First-principles data

Calculations on a (110) film of VMnAl2 (thickness ≈ 12 Å) with r²SCAN (remark: doubtful) yield a calculated bandgap energy of 0.00 eV. With GGA-PBEsol, we obtain for the (001) surface of orthorhombic CaNbO3 (5.5 Å thick film) a calculated bandgap energy of 0.00 eV. Calculations on the (010) surface of CdZn2Se3 (Cc, monoclinic) (12.3 Å thick film) with GGA-PBEsol yield a calculated bandgap energy of 1.45 eV. Calculations on Ba2Ir2AlIn7 (P2/m, monoclinic) with HSE yield a calculated bandgap energy of 0.00 eV. With r2SCAN+SOC, we obtain for the (11-20) surface of Ta2BP (P63/mmc, hexagonal) (6.6 Å thick film) a calculated bandgap energy of 0.00 eV. Calculations on the (110) surface of RhCu4Al5 (P4/m) (9.3 Å film) with vdW-DF yield a calculated bandgap energy of 0.00 eV. With HISS, we obtain for the (010) surface of CdSiN2 (Pna21) (16.7 Å film) a calculated bandgap energy of 3.37 eV. With HSEsol, we obtain for Bi6Se2S4Te3 (Cm, monoclinic) a calculated bandgap energy of 1.04 eV. With HSE, we obtain for the (10-11) surface of Al4HfZr2C6 (R-3m, rhombohedral) (8.6 Å thick film) a calculated bandgap energy of 0.00 eV. With r2SCAN+SOC, we obtain for VMoPd (P4/nmm, tetragonal) a calculated bandgap energy of 0.00 eV. With HSEsol, we obtain for HfNi2B2 (I4/mmm, tetragonal) a calculated bandgap energy of 0.00 eV. With rev-vdW-DF2, we obtain for ZrMoTiSe3Te3 (Cm, monoclinic) a calculated bandgap energy of 0.00 eV.